Calculated properties

| formula | space group | system | method | remark | result |
|---|---|---|---|---|---|
| HfZrN2 | P4/mmm | (110) surface, 6.8 Å film | PET-MAD-S 1.6 (machine-learned potential) | - | surface formation energy 1.44 J/m2 |
| ZrTaTe4 | P-3m1 | Cr substituting for Ta, 1 in 4 | PET-OMat-S (machine-learned potential) | doubtful: it includes the strain energy of another functional's geometry | ΔE_sub 0.39 eV |
| Nb2Cr2CN | No. 99 | (1 1 0) surface, 6.4 Å film | DFT-PBEsol | doubtful | surface formation energy 2.20 J/m2 |
| intermetallic MnFeNi2 | No. 47 | - | LDA (VWN) | - | theoretical Eg 0.00 eV |